Cs18Cu5O6Te6 (P1) | r²SCAN (remark: the magnetic order is undecided) | largest site-resolved magnetic moment: 0.18 μB | saturation magnetization: 0.01 T | energy change from FM to the most stable non-FM ordering: 0.0 meV per magnetic atom
MgTi$_2$O$_4$ (R3m) | r²SCAN | largest site-resolved magnetic moment: 0.63 μB | saturation magnetization: 0.00 T | spin polarization ratio at the Fermi energy (absolute value): 0.0 % | energy change from FM to the most stable non-FM ordering: -11 meV per magnetic atom
Ba$_2$MnFeO$_5$ (Aem2) | r²SCAN | largest site-resolved magnetic moment: 3.60 μB | saturation magnetization: 0.00 T | energy change from FM to the most stable non-FM ordering: -149 meV per magnetic atom
Rb2NiP2 (I4/mmm) | r²SCAN | largest site-resolved magnetic moment: 0.25 μB | saturation magnetization: 0.00 T | energy change from FM to the most stable non-FM ordering: -3 meV per magnetic atom